{"compound": "a shorted capacitor of polar (Pca21) Hf0.5Zr0.5O2 (001) between Mo(110) electrodes", "system": "8 cation planes thick, ordered alloy, bcc Mo strained to fit the film, abrupt single-domain model, polarization counted from cubic fluorite, with Ti in place of the metal of the electrode's first plane at its top interface, polarized away from the top interface, at the interface that the polarization points away from", "method": "r2SCAN+rVV10", "remark": "not checked against measurements", "areal density of O(film)–Ti(electrode) contacts [per nm²]": 22.7, "d_min(O_film–Ti_electrode) [Å]": 2.00, "average O–Ti contact length (O in the film, Ti in the electrode) [Å]": 2.13, "areal density of Zr(film)–Ti(electrode) contacts [per nm²]": 13.9, "d_min(Zr_film–Ti_electrode) [Å]": 2.97, "average Zr–Ti contact length (Zr in the film, Ti in the electrode) [Å]": 3.49}
{"compound": "MFM capacitor at V = 0 (film: Pca21 Hf₀.₅Zr₀.₅O₂ (001), both electrodes: TiN (111) with Ti termination)", "system": "8 cation planes thick, ordered alloy, rock-salt TiN strained to fit the film, abrupt single-domain model, polarization counted from cubic fluorite, with Sc in place of all the outermost cations and 1/2 O removed for each outermost cation at its top interface, polarized toward the top interface, at the interface that the polarization points away from", "method": "r2SCAN+rVV10", "remark": "not checked against measurements; the film became distorted at an interface", "areal density of O(film)–Ti(electrode) contacts [per nm²]": 22.7, "d_min(O_film–Ti_electrode) [Å]": 2.08, "average O–Ti contact length (O in the film, Ti in the electrode) [Å]": 2.16, "areal density of Zr(film)–Ti(electrode) contacts [per nm²]": 13.9, "d_min(Zr_film–Ti_electrode) [Å]": 2.90, "average Zr–Ti contact length (Zr in the film, Ti in the electrode) [Å]": 3.46}